Calculated properties

When a surface O atom (bonded to 3 Al; accepting an H bond from N; 2.5 Å below the adsorbate-free surface's top heavy atom) beside reacted ZrCp(NMe2)3 (turned into C11H24N3Zr (with H from the slab, on O)) on a-Al₂O₃ (7.2 OH/nm²) (coverage 0.45 per nm²) is calculated with HSE06 ΔSCF on r2SCAN+rVV10 geometries (remark: its lab check passed, but had no case like this; one small patch, and a learned potential made the glass; the surface is metastable, as it has a lower form; other products may be lower), the O 1s core ionization energy (relative to the vacuum level of the surface with no adsorbate, calibrated using one experimental peak) is 535.38 eV and the EB(O 1s) − EB(substrate O 1s) is -0.61 eV.
We ran HSE06 ΔSCF on r2SCAN+rVV10 geometries on a surface O atom (bonded to 2 Ti, and to Ti of the adsorbate; 1.1 Å below the adsorbate-free surface's top heavy atom) beside the adsorbed product of the step O-TiCl3* + H2O → O-TiCl2(OH)* + HCl (earlier: TiCl4 binds at O-H and loses Cl as HCl) on hydroxylated (001) face of anatase-phase TiO₂ bearing 4.7 terminal OH groups per square nanometer (coverage 0.78 per nm²) (remark: its lab check passed, but had no case like this; the real surface's full reconstruction is left out; the product may have lower forms) and found that its O 1s core ionization energy (relative to the vacuum level of the surface with no adsorbate, calibrated using one experimental peak) is 536.05 eV and its EB(O 1s) − EB(substrate O 1s) is 0.29 eV.
When an O atom (bonded to 3 Ir of the surface) of the adsorbed product of the step OMe* → O* + CH3* (earlier: OMe is adsorbed alone) on clean Ir(111) (coverage 0.98 per nm²) is calculated with r2SCAN ΔSCF on r2SCAN+rVV10 geometries (remark: the product may have lower forms), the O 1s core-level binding energy relative to EF (calibrated against one experimental peak) is 530.11 eV.
We ran r2SCAN ΔSCF on r2SCAN+rVV10 geometries on a surface O atom (bonded to H and Hf, and to Ti of the adsorbate; accepting an H bond from O; 1.7 Å below the adsorbate-free surface's top heavy atom) beside the adsorbed product of the step O-H* + Ti(OiPr)4 → O-Ti(OiPr)3* + iPrOH on amorphous HfO2 with 6.7 OH per nm² (coverage 0.84 per nm²) (remark: its lab check passed, but had no case like this; one small patch, and a learned potential made the glass; the product may have lower forms) and found that its O 1s core ionization energy (relative to the vacuum level of the surface with no adsorbate, calibrated using one experimental peak) is 536.28 eV, its EB(O 1s) − EB(substrate O 1s) is 1.93 eV, its O 1s initial-state shift vs. the substrate line is 1.06 eV and its core-hole screening contribution to the O 1s BE shift relative to the substrate signal is 0.87 eV.
We ran HSE06 ΔSCF on r2SCAN+rVV10 geometries on an O atom (bonded to C, and to Zn of the surface; accepting an H bond from O; one of 2 alike) of intact adsorbed CO2 on hydroxylated (0001) slab of wurtzite ZnO (bridging OH: 5.6 nm⁻²) (coverage 0.92 per nm²) (remark: the slab has an unscreened polarization field; the slab's own field lowers the top's lines by roughly 0.2 eV against the substrate's; a bond of the surface opens) and found that its O 1s core ionization energy (relative to the vacuum level of the surface with no adsorbate, calibrated using one experimental peak) is 534.36 eV and its EB(O 1s) − EB(substrate O 1s) is 1.24 eV.
When an O atom (in ClMoO2; bonded to Mo) of reacted MoO2Cl2 (split into ClMoO2 (on Ga and O) and Cl (on Ga)) on bare (010)-oriented β-Ga₂O₃ surface (coverage 0.73 per nm²) is calculated with PBEsol ΔSCF on r2SCAN+rVV10 geometries (remark: its lab check passed, but had no case like this; the surface is metastable, as it has a lower form; other products may be lower; less sure, as electrons probably drifted into a level that the hole pulls down), the O 1s core ionization energy (relative to the vacuum level of the surface with no adsorbate, calibrated using one experimental peak) is 536.88 eV and the EB(O 1s) − EB(substrate O 1s) is 0.45 eV.
When an O atom (in a molecule with no bond to the surface; bonded to H and C; donating an H bond to O) of intact adsorbed tBuCOOH on SiO₂(101) (α-cristobalite, OSiMe3: 2.4 nm⁻², OH: 2.4 nm⁻²) (coverage 0.61 per nm²) is calculated with r2SCAN ΔSCF on r2SCAN+rVV10 geometries (remark: its lab check passed, but had no case like this; one of several forms of this termination; at best metastable, as a reacted form is lower), the O 1s core ionization energy (relative to the vacuum level of the surface with no adsorbate, calibrated using one experimental peak) is 538.46 eV, the EB(O 1s) − EB(substrate O 1s) is 1.20 eV, the O 1s initial-state shift vs. the substrate line is 1.04 eV and the core-hole screening contribution to the O 1s BE shift relative to the substrate signal is 0.16 eV.
When an O atom (in C4O4W; bonded to C; one of 4 alike) of the adsorbed product of the step W(CO)5* → W(CO)4* + CO* (earlier: W(CO)6 dissociates at its bond to CO) on clean Cu(111) (coverage 1.14 per nm²) is calculated with r2SCAN ΔSCF on r2SCAN+rVV10 geometries (remark: its lab check passed, but had no case like this; the product may have lower forms), the O 1s core-level binding energy relative to EF (calibrated against one experimental peak) is 531.59 eV.
When a surface O atom (bonded to H and Al, and to Mo of the adsorbate; donating an H bond to O; level with the adsorbate-free surface's top heavy atom; one of 2 alike) beside intact adsorbed MoO2Cl2 on (101̄0) surface of AlN with one OH group bound to each outermost aluminum atom and one hydrogen atom to each outermost nitrogen atom (coverage 1.08 per nm²) is calculated with PBEsol ΔSCF on r2SCAN+rVV10 geometries (remark: its lab check passed, but had no case like this; the surface is metastable, as it has a lower form), the O 1s core ionization energy (relative to the vacuum level of the surface with no adsorbate, calibrated using one experimental peak) is 536.75 eV.
When a surface O atom (bonded to 3 La, and to C of the adsorbate; 0.4 Å above the adsorbate-free surface's top heavy atom) beside intact adsorbed acetylacetone (enol) on bare hexagonal La2O3(0001) (coverage 0.83 per nm²) is calculated with PBEsol ΔSCF on r2SCAN+rVV10 geometries (remark: its lab check passed, but had no case like this; at best metastable, as a reacted form is lower; a little less sure, as it converged slowly), the O 1s core ionization energy (relative to the vacuum level of the surface with no adsorbate, calibrated using one experimental peak) is 535.33 eV.
We ran PBEsol ΔSCF on r2SCAN+rVV10 geometries on an O atom (in C11H10Co2O5; bonded to C, and to W of the surface; one of 2 alike) of the adsorbed product of the step CCTBA → CO* + C11H10Co2O5* (CCTBA dissociates at its Co-C bond) on clean W(110) (coverage 0.88 per nm²) (remark: its lab check passed, but had no case like this; the product may have lower forms) and found that its O 1s core-level binding energy relative to EF (calibrated against one experimental peak) is 530.96 eV.
We ran PBEsol ΔSCF on r2SCAN+rVV10 geometries on an O atom (bonded to C and Ru, and to Ru of the surface; O-C 1.39 Å, O-Ru 2.08 Å, O-surface Ru 2.04 Å) of intact adsorbed Ru(acac)3 on clean Ru(0001) (coverage 0.63 per nm²) (remark: its lab check passed, but had no case like this; partly dissociated, with a bond stretched by over 18%) and found that its O 1s core-level binding energy relative to EF (calibrated against one experimental peak) is 531.45 eV.
We ran HSE06 ΔSCF on r2SCAN+rVV10 geometries on an O atom (in O2Ru; bonded to Ru) of reacted RuO4 (split into ClO2Ru (with Cl from the slab, on Si) and 2 × O (on Si)) on (111) face of silicon whose topmost atoms each carry a single chlorine atom (coverage 0.87 per nm²) (remark: its lab check passed, but had no case like this; other products may be lower; less sure, as electrons probably drifted into a level that the hole pulls down) and found that its O 1s core ionization energy (relative to the vacuum level of the surface with no adsorbate, calibrated using one experimental peak) is 537.16 eV.
We ran PBEsol ΔSCF on r2SCAN+rVV10 geometries on a surface O atom (bonded to 3 Zr, and to Si of the adsorbate; 0.9 Å below the adsorbate-free surface's top heavy atom) beside intact adsorbed SiF4 on hydroxylated monoclinic ZrO2(-111), with 4.5 bridging OH per nm² (coverage 0.75 per nm²) (remark: its lab check passed, but had no case like this; a bond of the surface opens) and found that its O 1s core ionization energy (relative to the vacuum level of the surface with no adsorbate, calibrated using one experimental peak) is 535.35 eV and its EB(O 1s) − EB(substrate O 1s) is 0.52 eV.
We ran HSE06 ΔSCF on r2SCAN+rVV10 geometries on a surface O atom (bonded to H and Ta, and to Ta of the adsorbate; level with the adsorbate-free surface's top heavy atom) beside the adsorbed product of the step O-Ta(NMe2)4* + H2O → O-Ta(NMe2)3(OH)* + HNMe2 (earlier: Ta(NMe2)5 binds at O-H and loses NMe2 as HNMe2) on a-Ta₂O₅ (4.7 OH/nm²) (coverage 0.79 per nm²) (remark: its lab check passed, but had no case like this; one small patch, and a learned potential made the glass; the surface is metastable, as it has a lower form; the product may have lower forms) and found that its O 1s core ionization energy (relative to the vacuum level of the surface with no adsorbate, calibrated using one experimental peak) is 536.93 eV and its EB(O 1s) − EB(substrate O 1s) is 1.62 eV.
We ran HSE06 ΔSCF on r2SCAN+rVV10 geometries on a surface O atom (bonded to Si, and to In of the adsorbate; level with the adsorbate-free surface's top heavy atom) beside the adsorbed product of the step O-H* + InMe3 → O-InMe2* + CH4 on Si₀.₅Ge₀.₅(100) with Si–OH and Ge–H on every dimer, alternating sides along the dimer row (coverage 0.82 per nm²) (remark: its lab check passed, but had no case like this; one random arrangement of the alloy; the product may have lower forms) and found that its O 1s core ionization energy (relative to the vacuum level of the surface with no adsorbate, calibrated using one experimental peak) is 534.22 eV.